Simulation summary

At the r²SCAN level, the (1 0 0) surface of TaNb₂C₃ (P4/nmm, #129) (7.9 Å slab) shows a work function of 3.8 eV.

At the MACE-MPA-0 (machine-learned potential) level, RbNiInCl₆ (P312, #149) shows a volume of 31 Å³ per atom.

According to PBEsol, Ga₂B₄AsSb₅ (Pmm2, #25) has a calculated band gap of 0.0 eV.

According to HSE06, RbK₂V₃Cl₁₈ (Imm2, #44) (remark: doubtful: it includes the strain energy of another functional's geometry) has an energy of mixing from KVCl6 and RbVCl6 in the F-43m structure of 0.016 meV/atom.

According to r²SCAN, lithium substituting for magnesium (Li_Mg) in cubic Mg₂Ge (1 in every 32 substituted) has a substitution energy of 0.0 eV.

At the r2SCAN+SOC level, a neutral palladium monovacancy (V_Pd) in Pt₃Pd₃GeSi₂ (P3, #143) (supercell size: 27 atoms, reference: pure elements) (remark: doubtful: it includes the strain energy of another functional's geometry) shows a defect formation energy of 1.0 eV.

At the r²SCAN level, Ti₂V₂Si₂C (Cm, #8) shows a volume of 13 Å³ per atom.

According to r²SCAN, neutral interstitial chlorine (Clᵢ) in Na₂H₄AlO₄Cl (P4/nmm, #129) (supercell size: 48 atoms, reference: pure elements) has a defect formation energy of 2.0 eV.

According to HSE06, the (0 1 0) surface of Hf₂CoSi₂ (C2/m, #12) (5.8 Å slab) has a work function of 4.2 eV.

According to PBEsol, KCl₂ (C2/m, #12) has a volume of 31 Å³ per atom.

At the r2SCAN-L level, SrPbAl2O6 (Fm-3m) (remark: doubtful: the cell and its end members may not have kept one structure) shows an energy of mixing from SrAlO3 and PbAlO3 in the Pm-3m structure of -5.998 meV/atom.

At the rVV10 level, CaGeSeO₆ (P312, #149) shows a calculated band gap of 3.0 eV.